First-principles data

Task: estimate the r²SCAN result for Ca₂TiO₄ (Pnma).
Answer: highest polar longitudinal frequency 824 cm-1

Task: estimate the r²SCAN + spin-orbit coupling result for B20 cobalt monosilicide (P2₁3) (remark: The undoped crystal's own electrons and holes change the coefficient by 10 μV/K or more up to 10²¹ per cm³ at 300 K, up to 10²¹ at 600 K and up to 10²¹ at 900 K, and the second set's often at heavier doping and lower temperature too. Those values, of which some even have their sign reversed, hang on the overlap, and on giving electrons and holes the same relaxation time. HSE06 gives these bands no gap).
Answer: undoped carriers of each sign (300 K) 3.2e+20 per cm³, undoped carriers of each sign (600 K) 5.6e+20 per cm³ and undoped carriers of each sign (900 K) 9.2e+20 per cm³

Task: estimate the r²SCAN result for AgHf₂TeO₈ (Cmmm) (T = 300 K).
Answer: cubic forces at classical thermal displacements percent of harmonic 14, four phonon percent of heat carrying phonons scattering 5 and tunnelling percent of conductivity 3

Task: estimate the r²SCAN + spin-orbit coupling result for negative charge carriers (e⁻) in tetragonal barium tungstate.
Answer: highest power factor over relaxation time (300 K) 17 ×10¹⁰ W/(m K² s), highest power factor over relaxation time (600 K) 24 ×10¹⁰ W/(m K² s) and highest power factor over relaxation time (900 K) 23 ×10¹⁰ W/(m K² s)

Task: estimate the r²SCAN+rVV10 and r²SCAN result for GeP2Se6 (R3) (remark: signs depend on the cell's orientation).
Answer: piezoelectric strain coefficient (d11) 0.1 pC/N, piezoelectric strain coefficient (d14) -10.3 pC/N, piezoelectric strain coefficient (d15) 9.8 pC/N, piezoelectric strain coefficient (d22) -2.8 pC/N, piezoelectric strain coefficient (d31) -0.2 pC/N and piezoelectric strain coefficient (d33) 1.4 pC/N

Task: estimate the r²SCAN result for La2Mo3O12 (P-421m).
Answer: largest shear thickness coupling k2 1.0 %, largest clamped film e31f 0.15 C/m² and largest harvesting figure 0.3 GPa

Q: What does r²SCAN give for MoO3 (Pc)?
A: The largest shear thickness coupling k2 is 85.6 %, the largest clamped film e31f is 6.45 C/m² and the largest harvesting figure is 50.8 GPa.

Task: estimate the r²SCAN result for zircon-type europium vanadate.
Answer: formation energy -3.0 eV per atom

Task: estimate the r²SCAN + spin-orbit coupling result for hole-type charge carriers in Li₄Ca₃Si₂N₆ (C2/m).
Answer: highest power factor over relaxation time (300 K) 14 ×10¹⁰ W/(m K² s), highest power factor over relaxation time (600 K) 28 ×10¹⁰ W/(m K² s) and highest power factor over relaxation time (900 K) 39 ×10¹⁰ W/(m K² s)

Q: What does r²SCAN+rVV10 give for La3MnAlSe7 (P63) (at 600 K)?
A: The median free path (heat carriers) is 18 nm, the median speed (heat carriers) is 2.1 km/s and the median lifetime (heat carriers) is 5.9 ps.

Task: estimate the r²SCAN+rVV10 result for CuPt₂F₁₂ (P1̄).
Answer: formation energy -1.5 eV per atom

Task: estimate the HSE06 + spin-orbit coupling result for Ag₂HgGeTe₄ (I4̄).
Answer: undoped Seebeck coefficient (a, 300 K) -431 μV/K, undoped Seebeck coefficient (a, 600 K) -209 μV/K, undoped Seebeck coefficient (a, 900 K) -137 μV/K, undoped Seebeck coefficient (c, 300 K) -412 μV/K, undoped Seebeck coefficient (c, 600 K) -197 μV/K and undoped Seebeck coefficient (c, 900 K) -106 μV/K